r2SCAN run on Ir1 Sr2 (space group Fm-3m), (110) surface, d_slab = 12.6 Å finished: workfunction = 2.83 eV
HSE06 run on F1 Mn1 Se1 (space group P3m1), sheet, thickness 1 layer (remark: doubtful) finished: workfunction = 6.04 eV
PBEsol run on Ca1 Ga2 Pt1 (space group Cmcm), (001) surface, d_slab = 13.8 Å finished: workfunction = 4.16 eV
v2-sregTM run on Rh5 V1 (space group Cmmm), (010) surface, d_slab = 16.9 Å finished: workfunction = 4.76 eV